[LAK on r²SCAN geometries] amorphous InGaZnO4 (cooled at 3 K/ps), O atom (bonded to 1 In and 3 Zn; 3.66 Å from the defect) at an O vacancy (charge +2; the missing O was bonded to 2 Ga and 2 Zn; nearest metals Ga at 2.1 Å, Zn at 2.2 Å, Zn at 2.3 Å, Ga at 2.3 Å and In at 3.4 Å) (remark: such values missed their lab check; a learned potential made the glass): quadrupole coupling C_Q of ¹⁷O = 1.25 MHz